Calculations on C2H10N2OS3W (P21/c) with HSE06+D3 yield a computed direct gap E_g,dir of 3.566 eV.